DFT results

Q: What does DFT-PBEsol give for the calcium magnesium cobalt sulfide CaMgCo₄S₈ (No. 216)?
A: The CBM effective mass is 0.41 mₑ.

Q: What does PBEsol+D3(BJ) give for CsKNaAlH₆ (No. 216)?
A: The CBM effective mass is 0.38 mₑ.

Q: What does DFT (LDA) give for a sheet of aluminium monoselenide (No. 12) (thickness of 3 layers)?
A: The CBM effective mass is 0.36 mₑ.

Q: What does DFT-PBE give for the cadmium palladium oxide CdPdO₂ (No. 53)?
A: The CBM effective mass is 0.56 mₑ.

Task: estimate the PBE+D3(BJ) result for Al₂GaB₃N₃As₃ (No. 189).
Answer: CBM effective mass 0.26 mₑ

Task: estimate the PBE+D3(BJ) result for the indium aluminum gallium nitride In₃AlGa₂N₆ (No. 157).
Answer: CBM effective mass 0.10 mₑ

Q: What does DFT-PBE give for B6P5N (P31m)?
A: The CBM effective mass is 0.34 mₑ.

Q: What does rVV10 give for a sheet of ordered InSe₀.₅S₀.₅ (No. 160) (thickness of 2 layers)?
A: The CBM effective mass is 0.18 mₑ.

Task: estimate the DFT-PBEsol result for BaSrTi2O6 (Fm-3m).
Answer: CBM effective mass 0.55 mₑ

Q: What does DFT-PBEsol give for ordered Hf₀.₂₅Zr₀.₂₅Ti₀.₅O₂ (No. 82)?
A: The CBM effective mass is 4.95 mₑ.

Task: estimate the GLLB-SC result for CdZn₅Te₃Se₃ (No. 8).
Answer: CBM effective mass 0.12 mₑ

Task: estimate the DFT (LDA) result for ordered Hf₀.₇₅Zr₀.₂₅S₁.₂₅Se₀.₇₅ (No. 6).
Answer: CBM effective mass 0.44 mₑ

Task: estimate the DFT-PBE result for ordered ZnS₀.₂₅Se₀.₂₅Te₀.₅ (No. 8).
Answer: CBM effective mass 0.10 mₑ

Q: What does DFT-PBEsol give for Ca₃P₂O₈ (No. 166)?
A: The CBM effective mass is 0.53 mₑ.

Q: What does DFT-PBE give for the cadmium aluminum gallium sulfide CdAlGaS₄ (No. 5)?
A: The CBM effective mass is 0.24 mₑ.

Task: estimate the r2SCAN+rVV10 result for a sheet of boric oxide (No. 167) (1 layer thick).
Answer: CBM effective mass 0.66 mₑ